At the r²SCAN level, Mn at the coincidence interface of Ru(0001) with Ti-terminated TiN(111) (most stable site, one solute atom per 1.01 nm², matched at 16:13 surface cells, rotated by 13.9°, TiN strained by 0.3% and 0.3%) (remark: an idealized interface, with no sites tried inside the TiN) shows a nearest Ru neighbour distance from the Mn solute of 2.56 angstrom, a net atomic charge of the Mn solute (Bader) of 0.71 e, an atomic magnetic moment of the Mn solute, Hirshfeld partitioning of 3.10 Bohr magnetons and a volume of the Voronoi polyhedron around the Mn solute of 13.3 Å3.

According to r²SCAN, Mn at the Σ7 (21-30)[0001] symmetric tilt grain boundary in hcp Ru (most stable site, one solute atom per 0.61 nm²) has a nearest Ru neighbour distance from the Mn solute of 2.66 angstrom, a net atomic charge of the Mn solute (Bader) of 0.82 e, an atomic magnetic moment of the Mn solute, Hirshfeld partitioning of 3.91 Bohr magnetons and a volume of the Voronoi polyhedron around the Mn solute of 17.0 Å3.